Computed values

| formula | symmetry | functional | remark | ΔEf [eV/atom] |
|---|---|---|---|---|
| Ca3 S2 Se1 | P-3m1, No. 164 | r2SCAN+D4 | doubtful: it includes the strain energy of another functional's geometry | -2.43 |
| ScRhPt2 | P4/mmm | DFT (PBEsol) | - | -0.93 |
| beryllium magnesium zinc telluride (BeMgZn2Te4) | P-42m, No. 111 | r2SCAN+D3(BJ)-ATM | - | -0.61 |
| titanium platinum nitride (Ti2PtN) | R-3m, No. 166 | DFT (PBEsol) | - | -1.39 |
| Ni-Cu-Ga compound NiCuGa2 | I-4m2, No. 119 | RPA@r2SCAN | - | -0.21 |
| K1 O2 Sb1 | C2/c, No. 15 | HSE06 hybrid DFT | - | -1.50 |
| half-Heusler MgAuSn | - | HSE06 hybrid DFT | doubtful: it includes the strain energy of another functional's geometry | -0.45 |
| Nb-Co-Ga compound Nb3Co2Ga3 | P-62m, No. 189 | DFT (PBEsol) | - | -0.29 |
| HgPSeS2 | C2/m | PET-OMAD-S+D3(BJ) (machine-learned potential) | - | -0.23 |
| ordered MnAl0.75In0.25 | I4/mmm, No. 139 | DFT (PBEsol) | - | -0.06 |
| zirconium titanium tin sulfide (ZrTiSnS6) | Cm, No. 8 | rVV10 | - | -1.17 |
| HfNb2N | P4/nmm | r2SCAN+SOC | - | -0.90 |